First-principles data

r2SCAN meta-GGA predicts that Y2NiCu3Ga4 in #115 has a volume of 16.6 Å³/atom.
r2SCAN+rVV10 predicts that Fr2NaHoCl6 in Fm-3m has a volume of 30.4 Å³/atom.
r2SCAN meta-GGA gives Pt3Ga2As in #63 a volume of 17.1 Å³/atom.
r2SCAN meta-GGA predicts that Ta4C2SbAs in #187 has a volume of 15.0 Å³/atom.